First-principles data

Compound  Symmetry  System  Method  Remark  Result
O vacancy in the vicinity of the a-Al2O3/a-HfO2 interface  -  at a depth of 3.1 Å in amorphous Al2O3 from interface 2, 3-fold coordinated by Al  HISS  one site in one model; a metastable level in HSE06; the defect moves or rebonds away from this site; not converged with the cell's size; a lower structure may be missing; the same calculation in HSE06 missed its lab check  +2/+1 CTL referenced to the VBM of amorphous HfO2 5.01 eV
bulk Ge (Fd-3m) containing Bi_Ge defects at a site fraction of 1.56% (6.8×10²⁰ cm⁻³)  -  neutral dopants in a periodic supercell, undoped r2SCAN lattice parameters, without SOC, CBM taken at L  TASK on r²SCAN geometries  the same calculation in HSE06 missed its lab check; the band edge that is followed isn't the host's outermost in this method  theoretical carrier-induced bandgap shift at matched electron density (undoped host, uniform neutralising background) -0.012 eV
the reaction AlH(CH3)2I* → AlH(CH3)2* + I* on Al-terminated Al3Ti(110)  -  -  RPBE//rev-vdW-DF2  this method puts whole depositions too far uphill; a bond is so stretched that an adsorbate may be little more than its pieces  ΔE of reaction with adsorbates at infinite separation -0.17 eV
beta-Ga2O3  C2/m  Se on O's site, in its lowest form at each charge  HSE  not checked against measurements  algebraically smallest eigenvalue of P_ij, the elastic dipole tensor, in the 0 charge state (positive if the crystal expands) 14.2 eV; intermediate eigenvalue of the elastic dipole tensor in charge state 0 (positive for lattice expansion) 16.4 eV; largest eigenvalue of the defect force-dipole tensor at charge 0 (positive when the defect expands the lattice) 23.0 eV
Co(PF3)4* → Co(PF3)3* + PF3* on Si-terminated CoSi2(111)  -  -  harmonic transition-state theory on optB88-vdW//rev-vdW-DF2  the same calculation in rev-vdW-DF2 missed its lab check on barriers; the saddle is mainly another motion than the bond's breaking  log10 of the site-normalized backward rate constant in s⁻¹ at unit coverages, 300 °C -7.8
solid Co(hmds)(tmeda)(C4H14NSi2) (C4H14NSi2 has SMILES C[SiH](C)[N-][SiH](C)C)  -  crystal of discrete molecules, P21, 2 f.u. per primitive cell  r²SCAN-D4//rev-vdW-DF2  the same calculation in rev-vdW-DF2 missed its lab check on differences between like compounds  static sublimation energy without vibrational contributions 127.5 kJ mol⁻¹; latent heat of sublimation at 298 K, estimated by subtracting 2RT from the static energy 122.5 kJ mol⁻¹; D4 London dispersion contribution to the sublimation energy (no vibrations) 86.4 kJ mol⁻¹
gaseous ReI5⁻  -  quartet, anion of: rhenium pentaiodide  ωB97X-D3(BJ)  -  shortest central atom–ligand distance d(Re–I) 2.548 Å; longest center-to-ligand Re–I distance 2.634 Å; θ_min(I–Re–I) 89 deg; largest I–Re–I bond angle 163 deg
Ga-Zn-O in the amorphous phase (Ga:Zn at. ratio 1:2)  -  O atom (bonded to 4 Zn; 3.02 Å from the defect) at an O vacancy holding one H (charge -1; as H on metal; the missing O was bonded to 4 Zn; nearest metals Zn at 1.6 Å, Zn at 1.8 Å, Zn at 1.9 Å, Zn at 2.1 Å and Zn at 2.9 Å)  r²SCAN  not checked against measurements; a learned potential made the glass; it may ionize in a larger cell; metals trap two of the electrons, and in HSE06 such forms are almost never as stable as charge +1; without the cell's charged background, about 0.2 eV higher per unit of positive charge; with the core hole its sign may differ  ΔE_B(O 1s, initial state) with respect to the pristine-film O average -0.44 eV; initial-state O 1s core-level binding energy shift relative to the same atom in the defect-free structure -0.11 eV